Computed values

Q: What does DFT-r2SCAN give for tetragonal BiPd₂Tb₅ (I4/mcm)?
A: The lowest energy change on exchanging the positions of two dissimilar atoms is 1.13 eV.